Simulation summary

Compound; System; experimental value; Functional; Remark; Top optical phonon [cm-1]
rock salt PbSe; (110) biaxial strain, ε_∥ = +1%, ε_⊥ = 0; unstrained PbSe (Fm-3m): zone-centre TO phonon = 44 cm⁻¹ (300 K); r2SCAN+rVV10; without LO-TO splitting; 37